Calculated properties

CuNiSnO₄ (Imma) / r2SCAN+U / mean Bader charge (Cu) 1.24 e / mean Bader charge (Ni) 1.31 e / mean Bader charge (Sn) 2.52 e / mean Bader charge (O) -1.27 e
Ba₂PtAu₂ (C2/m) / DFT (r2SCAN) / mean Bader charge (Ba) 1.32 e / mean Bader charge (Pt) -0.98 e / mean Bader charge (Au) -0.83 e
MnOs₂O₈ (P-1) / r2SCAN+rVV10 / mean Bader charge (Mn) 1.81 e / mean Bader charge (Os) 2.62 e / mean Bader charge (O) -0.88 e
C₁₉H₁₂Cl₂N₂O₄ (P-1) / r2SCAN+rVV10 / mean Bader charge (C) 0.17 e / mean Bader charge (H) 0.14 e / mean Bader charge (O) -0.86 e / mean Bader charge (N) -0.51 e / mean Bader charge (Cl) -0.24 e
Ca5Ag2Bi (I4/mcm) / DFT (r2SCAN) / mean Bader charge (Ca) 1.26 e / mean Bader charge (Ag) -1.97 e / mean Bader charge (Bi) -2.37 e
CoPd₁₂Sn₃ (P4/mmm) / DFT (r2SCAN) / mean Bader charge (Co) 0.61 e / mean Bader charge (Pd) -0.27 e / mean Bader charge (Sn) 0.88 e
Y₂Pt₃CuGe₄ (P-4m2) / DFT (r2SCAN) / mean Bader charge (Y) 1.81 e / mean Bader charge (Pt) -1.36 e / mean Bader charge (Cu) -0.08 e / mean Bader charge (Ge) 0.14 e
Fe₁₃Co₃ (Amm2) / DFT (r2SCAN) / mean Bader charge (Fe) 0.05 e / mean Bader charge (Co) -0.21 e
LaNiAgSn₂ (P4/nmm) / DFT (r2SCAN) / mean Bader charge (La) 1.52 e / mean Bader charge (Ni) -0.66 e / mean Bader charge (Ag) -0.44 e / mean Bader charge (Sn) -0.21 e
Zr2Al5Si (Pbam) / DFT (r2SCAN) / mean Bader charge (Zr) 0.93 e / mean Bader charge (Al) -0.09 e / mean Bader charge (Si) -1.42 e
C2H6N6 (P21/c) / r2SCAN+rVV10 / mean Bader charge (C) 0.98 e / mean Bader charge (H) 0.26 e / mean Bader charge (N) -0.59 e
Nb₆OsPt (Pm-3) / DFT (r2SCAN) / mean Bader charge (Nb) 0.73 e / mean Bader charge (Os) -2.20 e / mean Bader charge (Pt) -2.15 e